First-principles data

nitrosyl fluoride in P2_12_12_1
functional: SevenNet-0+D3(BJ) (machine-learned potential)
remark: doubtful: it relaxed to a cell whose proportions differ from the given one's by over 8%
heat of formation: -0.53 eV/atom

CaPbSn2O6 in P4/mmm
functional: r2SCAN
heat of formation: -1.97 eV/atom

NiMo5Ir2 in P-4m2
functional: PBEsol
heat of formation: -0.07 eV/atom

Sc3CoGa in P6_3/mmc
functional: MACE-MPA-0 (machine-learned potential)
heat of formation: -0.33 eV/atom

Ag2InBiI6 in R3
functional: r2SCAN
heat of formation: -0.55 eV/atom

Ga4SnSb2Se in I-42m
functional: HSE06
heat of formation: -0.26 eV/atom

Fe5Co2Pt in R3m
functional: HSE06
heat of formation: -0.28 eV/atom

Ti6C3N2 in C2/m
functional: r2SCAN
heat of formation: -1.42 eV/atom